{"formula": "Hg5Se4Te", "sg": "I-4m2", "case": "-3% uniaxial strain along [001]", "xc": "Stillinger-Weber (force field)", "energy relative to the unstrained cell [meV/atom]": 2.874, "uniaxial stress, positive in tension [GPa]": -1.035}
{"formula": "monoclinic Ca2FeNi3O8", "sg": "#7", "xc": "PBE+U", "net magnetic moment [μB per atom]": 0.57}
{"formula": "BiSbSe3", "case": "atomically thin sheet", "xc": "PBE", "ionization potential [eV]": 5.41}
{"formula": "Ga-II", "sg": "#220", "case": "-3% uniaxial strain along [110]", "xc": "PBE", "density of states within about 0.2 eV of the Fermi level [states/eV per atom]": 0.411, "uniaxial stress, positive in tension [GPa]": -0.851}
{"formula": "Sc2Ni2N3I3", "sg": "P-6m2", "xc": "HSEsol", "net magnetic moment [μB per atom]": 0.15}
{"formula": "orthorhombic GeO8SiSn2", "sg": "#71", "case": "-2.25% biaxial strain in the (001) plane, other dimensions held", "xc": "PBE", "hole mass (harmonic mean over directions) [m_e]": 1.356}
{"formula": "rhombohedral AlGaIn2S6", "sg": "#146", "xc": "PBEsol", "volume [Å³ per atom]": 19.7}
{"formula": "monoclinic IrO8Ru3", "sg": "#12", "case": "-0.75% biaxial strain in the (001) plane", "xc": "r2SCAN", "volume [Å³ per atom]": 10.5}